First-principles data

MgV$_{2}$O$_{5}$ (space group #63) by B1WC → largest spin moment on one atom 1.012 μB